Calculated properties

YAu4In5Sn2 [P-42m] by GGA-PBEsol → elastic shear modulus 19 GPa, Young's modulus 52 GPa
AgInZrF$_{8}$ (silver indium zirconium fluoride) [Cc] by r²SCAN → elastic shear modulus 23 GPa, Young's modulus 61 GPa
Rh2Pd6ZnIn7 [Fd-3m] by r²SCAN+rVV10 → elastic shear modulus 52 GPa, Young's modulus 140 GPa
Zn$_{7}$BeTeSe$_{7}$ [P1] by r²SCAN → elastic shear modulus 32 GPa, Young's modulus 81 GPa